Simulation summary

* single Cl-for-Se substitution in a freestanding 2H-WSe₂ monolayer strained in plane to εxx = εyy = +4%: rev-vdW-DF2 (remark: depends on the cell's size; a lower bound, as the guest's own compounds aren't counted; not checked against measurements) formation energy when neutral (W-rich, with Cl from Cl2 gas) 0.19 eV, formation energy when neutral (Se-rich, with Cl from Cl2 gas) 0.87 eV
* Co_Mo–V_S complex in free-standing monolayer 2H-MoS₂: rev-vdW-DF2 (remark: a lower bound, as the guest's own compounds aren't counted; not checked against measurements) formation energy when neutral (Mo-rich, with Co from hcp Co) 3.61 eV, formation energy when neutral (S-rich, with Co from hcp Co) 2.27 eV
* Sc on W's site in free-standing monolayer 2H-WS2: rev-vdW-DF2 (remark: not checked against measurements) formation energy when neutral (from hcp Sc and bcc W) 0.19 eV